When monoclinic Hg3Zn2CdS3Se3 (space group Cm, No. 8) is calculated with hybrid DFT (HSE06), the Hg-site bond length averaged over the 4 nearest neighbours is 2.604 angstrom.
We ran hybrid DFT (HSE06) on monoclinic copper mercury aluminum selenide (CuHgAlSe3) (space group Cm, No. 8) and found that its Hg-site bond length averaged over the 4 nearest neighbours is 2.670 angstrom.